Relaxed structures from a DFT study of these cases:
- N on O's site with added H near the interface of amorphous Al2O3 on ZnO(11-20)
- N on O's site near the interface of amorphous Al2O3 on ZnO(11-20)

They can include metastable forms and reference structures, such as a clean host or a free molecule. Learned potentials proposed many of the starting structures, and made any amorphous part.

A periodic cell (Al50HNO138Zn64, charge +3, net moment 1 μB), relaxed in r2SCAN:
254
Lattice="11.2082 0 0 0 10.4233 0 0 0 24.4161" pbc="T T T"
Zn 7.536 2.562 0.335
O 3.923 7.175 0.517
O 9.601 1.784 0.585
Zn 3.807 5.179 0.613
O 7.551 10.082 0.605
Zn 9.54 10.228 0.59
Zn 1.859 2.637 0.801
O 1.858 4.634 0.763
O 9.453 7.285 0.845
Zn 1.971 7.92 0.757
Zn 7.629 7.962 0.819
O 1.988 9.817 0.831
Zn 3.731 0.093 0.928
O 3.772 2.097 0.857
O 7.63 4.477 0.866
Zn 9.348 5.269 0.943
O 6.689 2.069 2.225
Zn 4.803 7.813 2.241
Zn 6.698 0.114 2.316
Zn 10.326 2.537 2.265
O 4.729 4.661 2.284
Zn 6.607 5.227 2.291
O 6.668 7.198 2.344
O 4.852 9.799 2.337
O 10.36 9.792 2.339
O 1.007 1.971 2.38
Zn 4.852 2.69 2.41
O 10.407 4.531 2.386
O 1.107 7.198 2.424
Zn 10.465 7.834 2.43
Zn 1.01 10.41 2.357
Zn 1.033 5.248 2.467
O 9.447 1.967 3.926
Zn 7.59 2.617 3.869
O 7.571 4.601 3.906
O 3.894 7.208 3.894
O 7.595 9.786 3.899
Zn 3.878 10.413 3.944
O 3.875 1.971 3.953
Zn 1.998 2.576 3.969
O 2.012 4.554 3.999
Zn 3.853 5.234 3.951
Zn 9.454 5.175 4.001
O 9.469 7.153 3.989
Zn 2.031 7.84 4.014
Zn 7.609 7.807 3.963
O 2.007 9.809 3.979
Zn 9.457 10.414 3.962
O 6.681 1.962 5.511
Zn 10.401 2.562 5.539
O 4.804 4.568 5.546
Zn 6.667 5.198 5.544
Zn 4.822 7.797 5.528
O 4.818 9.771 5.543
Zn 6.681 10.406 5.521
O 1.06 1.943 5.58
Zn 4.814 2.589 5.565
O 10.411 4.54 5.587
Zn 1.066 5.177 5.608
O 1.081 7.155 5.603
O 6.683 7.169 5.586
Zn 10.417 7.776 5.591
O 10.404 9.756 5.572
Zn 1.055 10.394 5.583
Zn 7.633 2.562 7.12
O 7.623 4.538 7.128
O 7.62 9.739 7.123
Zn 3.868 10.382 7.136
O 3.88 1.934 7.176
O 9.486 1.903 7.166
Zn 2.012 2.563 7.172
O 2.019 4.536 7.207
Zn 9.495 5.147 7.22
Zn 3.879 5.169 7.177
O 3.899 7.148 7.154
O 9.488 7.127 7.206
Zn 2.028 7.763 7.208
Zn 7.623 7.76 7.206
O 2.007 9.742 7.187
Zn 9.489 10.35 7.21
O 6.7 1.925 8.748
O 4.837 9.739 8.727
Zn 6.711 10.39 8.729
O 1.102 1.902 8.804
Zn 10.428 2.496 8.771
Zn 4.843 2.558 8.766
O 4.825 4.528 8.791
O 10.438 4.467 8.814
Zn 1.083 5.132 8.83
Zn 6.699 5.123 8.753
O 1.114 7.114 8.839
Zn 4.847 7.745 8.755
Zn 10.452 7.719 8.8
O 10.421 9.703 8.846
Zn 1.07 10.352 8.797
O 6.719 7.106 8.863
N 7.734 9.577 10.183
Zn 2.086 2.575 10.349
O 7.656 4.436 10.307
Zn 3.816 10.412 10.301
O 9.517 1.785 10.395
O 3.963 1.933 10.427
Zn 7.653 2.454 10.37
Zn 3.904 5.092 10.429
O 9.592 7.003 10.415
O 3.945 7.071 10.38
Zn 2.095 7.717 10.412
O 2.027 9.691 10.379
O 2.018 4.543 10.454
Zn 9.536 5.019 10.48
Zn 7.736 7.637 10.483
Zn 9.567 10.23 10.557
H 5.832 9.342 10.706
O 5.227 9.484 11.458
Zn 10.543 2.371 11.937
O 1.222 1.789 11.98
Zn 6.81 5.036 11.989
Zn 4.894 7.571 12.025
O 6.767 1.814 12.1
Zn 4.86 2.487 12.118
O 10.548 4.334 12.066
O 4.907 4.511 12.094
Zn 10.492 7.608 12.054
Zn 1.22 10.216 12.119
Zn 1.146 5.16 12.188
O 6.777 7.019 12.229
O 1.258 7.203 12.218
O 10.532 9.6 12.193
Zn 6.542 10.327 12.636
O 8.057 4.138 13.107
O 9.275 6.521 13.199
O 8.063 9.275 13.166
O 2.802 9.443 13.162
O 2.486 4.214 13.281
O 9.34 1.526 13.413
O 3.61 1.671 13.415
Al 2.064 2.507 13.407
Al 7.804 2.471 13.446
O 3.795 6.787 13.415
Al 2.349 7.79 13.549
Al 9.707 4.832 13.644
Al 4.012 5.025 13.627
Al 7.894 7.551 13.563
Al 9.616 9.964 13.894
Al 3.737 0.109 14.211
O 0.246 5.536 14.345
O 0.653 2.872 14.363
O 5.473 10.174 14.36
O 11.175 0.286 14.591
O 6.835 2.027 14.834
Al 10.445 1.972 14.84
O 9.978 8.374 14.808
O 4.908 4.174 14.865
O 9.551 3.69 15.056
Al 11.177 7.08 15.126
O 1.407 8.151 15.054
O 7.538 7.381 15.313
Al 6.8 0.318 15.42
Al 1.293 4.323 15.38
O 8.559 10.391 15.509
O 2.629 0.282 15.652
O 2.77 5.541 15.66
Al 1.021 9.853 15.71
Al 6.183 3.256 15.954
O 2.452 3.022 16.056
O 6.869 4.906 16.245
Al 3.791 4.142 16.302
O 4.974 7.753 16.317
Al 9.004 7.854 16.257
Al 6.331 6.586 16.412
O 10.155 1.827 16.595
O 10.319 6.703 16.617
Al 9.929 3.582 16.796
O 4.71 2.656 16.927
O 0.303 4.402 16.883
Al 3.188 1.573 16.957
Al 3.447 6.744 16.97
O 6.312 0.098 17.069
Al 9.461 0.212 17.099
O 11.147 9.775 17.198
O 7.309 2.791 17.35
O 4.537 5.376 17.479
O 1.739 6.822 17.709
O 8.746 8.84 17.68
Al 5.019 9.125 17.678
O 3.918 0.071 17.879
Al 7.417 4.639 17.924
Al 0.172 5.933 17.977
O 7.207 6.64 17.993
Al 7.012 1.307 18.23
O 9.18 4.477 18.158
O 3.888 7.881 18.422
O 2.13 1.591 18.475
O 8.664 0.777 18.62
O 2.784 4.161 18.906
Al 7.613 8.134 18.88
Al 11.12 9.066 18.864
Al 1.314 3.072 19.119
Al 4.499 4.54 19.071
O 10.698 7.342 19.112
Al 2.359 7.651 19.15
Al 2.827 0.146 19.244
O 6.259 4.214 19.236
O 6.157 9.137 19.156
O 1.641 9.246 19.322
O 10.847 2.417 19.354
O 0.388 4.78 19.407
Al 9.97 3.985 19.742
O 6.279 1.513 19.919
Al 9.674 1.294 20.09
O 10.39 9.985 20.193
O 8.642 2.818 20.347
Al 6.958 3.169 20.518
O 2.172 6.654 20.501
O 8.168 7.759 20.507
Al 5.733 10.29 20.463
Al 9.817 6.993 20.623
Al 2.317 4.82 20.691
O 3.926 10.322 20.682
O 4.185 4.753 20.815
O 1.737 3.063 20.895
O 9.481 5.27 20.903
O 6.877 4.423 21.807
O 11.02 7.654 21.779
O 6.646 9.674 21.849
O 1.369 0.19 22.045
O 10.112 1.205 21.986
Al 10.866 9.957 21.965
Al 5.279 5.112 22.124
Al 7.096 7.809 22.118
Al 1.638 1.993 22.226
O 5.449 6.873 22.151
Al 1.593 7.109 22.153
O 1.83 5.289 22.387
Al 3.127 10.133 22.352
Al 8.628 4.981 22.462
O 2.91 8.293 22.557
O 3.292 1.602 22.742
O 8.448 6.795 22.816
O 8.73 3.339 23.127
Al 10.101 2.302 23.372
Al 4.561 7.94 23.411
O 0.65 2.792 23.519
O 4.651 4.194 23.531
O 10.151 9.246 23.451
O 10.28 5.299 23.606
Al 10.21 7.388 23.553
O 4.504 9.827 23.584
Al 6.347 10.172 23.611
O 6.121 1.581 23.652
Al 4.553 2.417 23.684
Al 0.832 5.077 23.778
O 6.379 8.269 23.824
O 0.84 6.988 23.928

A periodic cell (Al50HNO138Zn64, charge +4), relaxed in r2SCAN:
254
Lattice="11.2082 0 0 0 10.4233 0 0 0 24.4161" pbc="T T T"
Zn 7.505 2.638 0.3
O 3.91 7.175 0.529
O 9.619 1.775 0.591
Zn 3.805 5.174 0.606
O 7.538 10.061 0.627
Zn 9.525 10.228 0.585
Zn 1.956 7.902 0.741
Zn 1.858 2.634 0.812
O 7.572 4.526 0.836
O 1.854 4.624 0.767
Zn 7.617 7.935 0.823
Zn 3.729 0.094 0.918
O 3.768 2.093 0.863
Zn 9.31 5.249 0.933
O 9.442 7.272 0.853
O 1.996 9.787 0.893
O 6.685 2.081 2.239
Zn 4.79 7.821 2.242
Zn 6.691 0.128 2.325
Zn 10.313 2.546 2.264
O 4.711 4.672 2.292
Zn 6.602 5.237 2.295
O 4.843 9.812 2.344
O 1 1.974 2.395
Zn 4.848 2.706 2.407
O 10.387 4.539 2.393
O 1.091 7.206 2.43
O 6.652 7.22 2.375
Zn 10.445 7.833 2.429
O 10.339 9.795 2.356
Zn 0.988 10.416 2.378
Zn 1.016 5.251 2.454
Zn 3.869 0.006 3.937
O 9.439 1.996 3.944
Zn 7.58 2.654 3.874
O 7.555 4.631 3.942
Zn 3.837 5.259 3.945
O 3.875 7.235 3.905
Zn 9.421 0.023 3.952
O 3.867 1.988 3.959
Zn 1.989 2.596 3.982
O 1.994 4.577 4.003
Zn 9.437 5.194 4.001
O 9.445 7.176 3.998
Zn 7.587 7.838 3.982
Zn 2.01 7.858 4.019
O 1.991 9.828 4.004
O 7.558 9.822 3.96
O 6.685 2 5.537
O 4.803 4.601 5.539
Zn 4.794 7.823 5.542
Zn 0.993 0.003 5.574
Zn 6.663 0.03 5.59
O 1.054 1.974 5.604
Zn 4.816 2.626 5.553
Zn 10.395 2.599 5.556
O 10.394 4.578 5.601
Zn 1.054 5.2 5.614
Zn 6.66 5.256 5.561
O 1.054 7.179 5.607
O 6.67 7.236 5.63
Zn 10.393 7.795 5.597
O 4.801 9.804 5.565
O 10.346 9.779 5.576
Zn 3.689 0.036 7.02
Zn 7.664 2.636 7.112
O 7.63 4.6 7.139
O 3.85 7.14 7.141
O 9.501 1.938 7.202
O 3.879 1.973 7.167
Zn 1.991 2.593 7.222
O 1.996 4.562 7.216
Zn 3.859 5.16 7.165
Zn 9.507 5.202 7.244
O 9.472 7.188 7.23
Zn 1.985 7.774 7.234
O 1.903 9.754 7.189
Zn 9.515 10.385 7.226
Zn 7.61 7.814 7.254
O 7.559 9.828 7.285
H 5.55 9.758 8.24
O 4.665 9.635 8.616
O 6.773 2.019 8.787
Zn 10.462 2.535 8.824
Zn 4.872 2.581 8.752
O 10.439 4.515 8.831
O 4.838 4.559 8.776
Zn 6.714 5.16 8.773
Zn 4.79 7.585 8.782
Zn 10.444 7.761 8.841
O 1.133 1.933 8.866
Zn 1.099 5.14 8.876
O 1.098 7.128 8.873
O 6.698 7.149 8.878
O 10.393 9.742 8.882
Zn 1.051 10.385 8.855
Zn 7.244 0.21 9.028
O 7.679 4.526 10.328
O 9.595 1.829 10.448
O 4.011 1.925 10.37
Zn 3.911 5.091 10.44
O 3.924 7.078 10.427
O 9.537 7.068 10.426
O 2.066 9.707 10.374
Zn 3.888 10.396 10.351
Zn 2.121 2.532 10.48
Zn 7.763 2.583 10.451
O 2.044 4.513 10.467
Zn 9.568 5.08 10.518
Zn 2.065 7.735 10.474
Zn 7.66 7.691 10.525
N 7.704 9.641 10.521
Zn 9.577 10.239 10.659
O 4.919 9.695 11.836
O 6.829 1.774 12.043
Zn 10.673 2.354 12.018
Zn 6.827 5.072 12.038
Zn 4.874 7.691 12.04
O 1.345 1.77 12.138
Zn 4.931 2.475 12.055
O 10.564 4.328 12.067
O 4.936 4.486 12.056
Zn 10.481 7.586 12.092
Zn 1.186 5.081 12.222
O 1.237 7.136 12.231
O 10.595 9.568 12.233
Zn 1.244 10.225 12.159
O 6.729 7.043 12.267
Zn 6.775 10.142 12.268
O 8.062 4.086 13.09
O 9.239 6.47 13.183
O 8.159 9.207 13.185
O 2.718 9.372 13.189
O 2.512 4.155 13.345
O 9.361 1.499 13.414
O 3.771 1.584 13.357
Al 7.814 2.413 13.428
O 3.781 6.756 13.396
Al 4.18 10.308 13.46
Al 9.706 4.8 13.645
Al 4.044 5.003 13.568
Al 7.884 7.511 13.604
Al 2.312 7.724 13.585
Al 2.223 2.403 13.738
Al 9.666 9.919 13.927
O 5.748 10.024 14.192
O 0.229 5.53 14.348
O 0.607 2.87 14.362
O 11.169 0.251 14.629
O 6.834 2.006 14.817
O 4.94 4.212 14.843
O 9.951 8.308 14.842
Al 10.434 1.927 14.86
O 9.543 3.685 15.075
O 1.39 8.101 15.09
Al 11.171 7.051 15.172
Al 1.29 4.342 15.318
O 7.521 7.32 15.339
Al 6.86 0.28 15.363
O 8.606 10.388 15.505
O 2.524 0.296 15.73
O 2.546 2.944 15.744
O 2.734 5.527 15.708
Al 1.04 9.831 15.741
Al 6.18 3.232 15.929
Al 3.797 4.153 16.25
O 6.893 4.857 16.252
O 4.966 7.734 16.303
Al 8.978 7.773 16.298
Al 6.291 6.524 16.43
O 10.157 1.815 16.619
O 10.311 6.631 16.651
Al 9.982 3.571 16.795
Al 3.193 1.488 16.871
O 4.667 2.671 16.9
O 0.378 4.354 16.89
O 6.315 0.054 17.003
Al 3.439 6.748 16.973
Al 9.478 0.178 17.101
O 11.124 9.732 17.22
O 7.241 2.733 17.369
O 4.571 5.383 17.445
Al 5.029 9.116 17.635
O 1.742 6.834 17.732
O 8.721 8.807 17.682
O 3.964 0.078 17.891
Al 7.428 4.599 17.924
Al 0.203 5.919 17.999
O 7.209 6.599 17.998
Al 6.991 1.224 18.221
O 9.188 4.414 18.155
O 2.15 1.608 18.416
O 3.903 7.88 18.419
O 8.662 0.749 18.616
O 2.784 4.168 18.853
Al 7.598 8.102 18.881
Al 11.128 9.048 18.881
Al 4.503 4.533 19.039
Al 1.325 3.054 19.098
O 10.702 7.324 19.128
O 6.163 9.14 19.136
Al 2.834 0.167 19.217
O 6.258 4.19 19.23
Al 2.38 7.67 19.161
O 1.651 9.262 19.329
O 10.862 2.392 19.379
O 0.397 4.76 19.419
Al 9.972 3.954 19.751
O 6.274 1.479 19.912
Al 9.674 1.268 20.093
O 10.385 9.962 20.21
O 8.639 2.788 20.345
Al 6.95 3.132 20.501
O 2.171 6.658 20.501
O 8.153 7.736 20.513
Al 5.717 10.266 20.456
Al 9.807 6.975 20.628
Al 2.309 4.82 20.665
O 3.913 10.316 20.679
O 4.178 4.756 20.783
O 1.777 3.045 20.869
O 9.471 5.248 20.901
O 6.861 4.389 21.798
O 11.009 7.627 21.794
O 6.627 9.655 21.853
O 10.11 1.19 21.998
Al 10.862 9.948 21.978
O 1.362 0.187 22.069
Al 5.265 5.096 22.105
Al 7.089 7.795 22.117
Al 1.641 1.995 22.215
O 5.441 6.859 22.161
Al 1.582 7.087 22.153
Al 3.12 10.124 22.341
O 1.817 5.27 22.37
Al 8.603 4.962 22.454
O 2.893 8.281 22.573
O 3.286 1.591 22.751
O 8.438 6.778 22.82
O 8.739 3.335 23.129
Al 10.098 2.296 23.371
Al 4.551 7.929 23.414
O 0.651 2.824 23.504
O 4.631 4.186 23.519
O 10.153 9.228 23.468
O 10.275 5.284 23.614
Al 10.2 7.365 23.556
O 4.494 9.818 23.589
Al 6.339 10.164 23.615
O 6.117 1.575 23.669
Al 4.546 2.411 23.683
Al 0.824 5.012 23.759
O 6.372 8.257 23.834
O 0.835 6.952 23.939

A periodic cell (Al50HNO138Zn64, charge +4), relaxed in r2SCAN:
254
Lattice="11.2082 0 0 0 10.4233 0 0 0 24.4161" pbc="T T T"
Zn 7.505 2.658 0.284
O 3.912 7.179 0.535
O 9.63 1.773 0.601
Zn 3.808 5.178 0.614
O 7.545 10.062 0.608
Zn 9.535 10.229 0.584
Zn 1.858 2.638 0.813
O 7.571 4.543 0.825
O 1.855 4.631 0.779
Zn 1.958 7.909 0.753
Zn 7.622 7.94 0.81
Zn 3.734 0.091 0.92
O 3.768 2.092 0.867
Zn 9.311 5.255 0.932
O 9.446 7.278 0.858
O 1.995 9.798 0.891
O 6.697 2.083 2.227
Zn 4.799 7.824 2.244
Zn 6.702 0.132 2.303
Zn 10.325 2.55 2.263
O 4.718 4.67 2.302
Zn 6.609 5.235 2.295
O 4.852 9.813 2.348
Zn 1.003 0.001 2.385
O 1.012 1.982 2.408
Zn 4.858 2.702 2.405
O 10.393 4.543 2.393
O 1.099 7.209 2.446
O 6.661 7.216 2.363
Zn 10.455 7.839 2.429
O 10.358 9.799 2.354
Zn 1.023 5.255 2.466
O 9.456 1.991 3.943
Zn 7.599 2.649 3.863
O 7.571 4.624 3.938
O 3.889 7.233 3.911
O 7.59 9.815 3.907
Zn 3.885 0.012 3.952
Zn 9.454 0.016 3.965
O 3.882 1.994 3.962
Zn 2.006 2.603 3.988
O 2.006 4.582 4.015
Zn 9.451 5.2 4.002
Zn 3.851 5.257 3.956
O 9.468 7.182 4.008
Zn 7.608 7.832 3.964
Zn 2.027 7.863 4.027
O 2.009 9.833 4.006
Zn 6.693 0.007 5.545
O 6.696 1.987 5.514
Zn 4.82 7.827 5.544
Zn 1.054 0.007 5.607
O 1.074 1.98 5.61
Zn 4.832 2.619 5.565
Zn 10.415 2.599 5.55
O 4.807 4.6 5.556
O 10.416 4.577 5.596
Zn 1.071 5.209 5.628
Zn 6.673 5.229 5.561
O 1.082 7.189 5.624
O 6.682 7.203 5.591
Zn 10.418 7.812 5.608
O 4.824 9.803 5.556
O 10.402 9.794 5.58
Zn 7.656 2.588 7.123
O 7.638 4.564 7.134
O 9.513 1.946 7.184
O 3.899 1.964 7.166
Zn 2.031 2.593 7.22
O 2.026 4.568 7.221
Zn 3.883 5.209 7.186
Zn 9.506 5.189 7.237
O 3.898 7.184 7.167
O 9.492 7.171 7.22
Zn 2.029 7.795 7.243
Zn 7.62 7.798 7.214
O 2.009 9.775 7.196
O 7.613 9.786 7.16
Zn 3.864 10.413 7.152
Zn 9.497 10.393 7.231
O 6.722 1.974 8.748
O 4.808 9.753 8.737
Zn 6.615 0.027 8.783
Zn 10.48 2.537 8.796
Zn 4.851 2.597 8.77
O 10.459 4.511 8.813
O 4.83 4.564 8.785
Zn 6.706 5.151 8.76
O 6.713 7.118 8.838
Zn 4.857 7.773 8.791
Zn 10.469 7.755 8.833
O 10.446 9.742 8.848
Zn 1.095 10.389 8.834
O 1.147 1.942 8.854
Zn 1.111 5.149 8.874
O 1.124 7.133 8.862
H 8.289 9.333 9.326
N 7.796 9.611 10.183
Zn 7.74 2.514 10.349
O 7.675 4.488 10.306
O 3.982 1.929 10.376
O 9.61 1.859 10.428
Zn 3.912 5.148 10.432
O 9.557 7.039 10.406
O 3.95 7.126 10.403
O 2.035 9.717 10.393
Zn 3.875 10.374 10.365
Zn 2.115 2.55 10.483
O 2.045 4.535 10.474
Zn 9.557 5.059 10.494
Zn 7.659 7.627 10.525
Zn 2.08 7.749 10.473
Zn 9.644 10.317 10.637
O 4.971 9.729 11.861
O 6.824 1.787 11.985
Zn 10.655 2.379 12.021
Zn 4.916 2.472 12.045
O 4.916 4.491 12.044
Zn 6.814 5.056 12.008
Zn 6.865 10.185 11.979
O 1.322 1.785 12.134
O 10.544 4.341 12.064
Zn 10.466 7.592 12.072
Zn 4.87 7.736 12.052
Zn 1.166 5.105 12.223
O 6.717 7.037 12.237
O 1.226 7.154 12.222
O 10.564 9.58 12.211
Zn 1.227 10.235 12.177
O 8.029 4.089 13.1
O 8.1 9.245 13.123
O 9.208 6.491 13.167
O 2.71 9.39 13.179
O 9.337 1.514 13.396
O 3.758 1.586 13.351
Al 7.776 2.402 13.391
O 2.486 4.166 13.357
O 3.764 6.764 13.38
Al 4.198 10.304 13.464
Al 9.666 4.819 13.63
Al 4.027 5.012 13.553
Al 7.855 7.555 13.574
Al 2.305 7.747 13.579
Al 2.214 2.403 13.723
Al 9.603 9.926 13.905
O 0.209 5.539 14.326
O 0.604 2.862 14.378
O 5.578 9.933 14.406
O 11.123 0.251 14.609
Al 10.407 1.93 14.846
O 6.799 1.982 14.785
O 4.918 4.21 14.828
O 9.932 8.321 14.817
O 9.536 3.698 15.058
Al 11.145 7.061 15.145
O 1.366 8.108 15.079
Al 1.28 4.361 15.295
O 7.513 7.334 15.318
Al 6.794 0.249 15.364
O 8.56 10.375 15.495
O 2.722 5.531 15.701
Al 0.979 9.825 15.732
O 2.437 0.319 15.759
O 2.532 2.942 15.75
Al 6.162 3.223 15.893
Al 3.787 4.162 16.24
O 6.866 4.855 16.233
O 4.955 7.705 16.319
Al 8.966 7.8 16.274
Al 6.301 6.533 16.404
O 10.117 1.819 16.602
O 10.292 6.648 16.633
Al 9.965 3.578 16.78
Al 3.163 1.487 16.875
O 4.646 2.663 16.877
O 0.355 4.371 16.86
O 6.316 0.056 17.043
Al 3.43 6.744 16.98
Al 9.435 0.18 17.088
O 11.08 9.733 17.215
O 7.202 2.734 17.353
O 4.533 5.36 17.459
Al 5.02 9.113 17.623
O 1.726 6.827 17.727
O 8.691 8.803 17.678
O 3.934 0.067 17.866
Al 7.395 4.6 17.911
Al 0.18 5.928 17.978
O 7.189 6.583 17.989
O 9.156 4.401 18.14
Al 6.981 1.232 18.227
O 2.15 1.619 18.442
O 3.877 7.886 18.419
O 8.652 0.757 18.616
O 2.767 4.169 18.898
Al 7.576 8.086 18.876
Al 11.1 9.052 18.876
Al 1.308 3.059 19.124
Al 4.49 4.532 19.054
O 10.684 7.326 19.121
O 6.138 9.115 19.143
Al 2.82 0.155 19.212
O 6.242 4.181 19.231
Al 2.353 7.664 19.158
O 1.626 9.259 19.322
O 10.849 2.388 19.379
O 0.358 4.757 19.383
Al 9.947 3.951 19.736
O 6.262 1.476 19.917
Al 9.663 1.268 20.095
O 10.366 9.961 20.215
O 8.625 2.784 20.344
Al 6.939 3.131 20.508
O 2.155 6.65 20.502
O 8.141 7.724 20.508
Al 5.709 10.256 20.451
Al 9.799 6.968 20.625
Al 2.326 4.819 20.697
O 3.903 10.313 20.671
O 4.183 4.752 20.803
O 1.742 3.064 20.896
O 9.464 5.241 20.901
O 6.861 4.388 21.804
O 11.004 7.618 21.792
O 6.623 9.653 21.848
O 10.114 1.197 22.001
Al 10.857 9.952 21.978
O 1.359 0.185 22.067
Al 5.272 5.096 22.121
Al 7.087 7.792 22.113
Al 1.631 1.991 22.227
O 5.438 6.858 22.166
Al 1.58 7.094 22.157
Al 3.117 10.125 22.337
O 1.835 5.281 22.395
Al 8.606 4.957 22.463
O 2.896 8.284 22.568
O 3.282 1.594 22.748
O 8.436 6.779 22.822
O 8.734 3.326 23.137
Al 10.099 2.297 23.38
Al 4.549 7.931 23.415
O 0.653 2.816 23.524
O 4.634 4.185 23.532
O 10.151 9.227 23.464
O 10.277 5.294 23.613
Al 10.2 7.363 23.553
O 4.491 9.821 23.587
Al 6.339 10.166 23.605
O 6.113 1.576 23.667
Al 4.543 2.41 23.684
Al 0.827 5.037 23.775
O 6.367 8.259 23.831
O 0.836 6.969 23.944
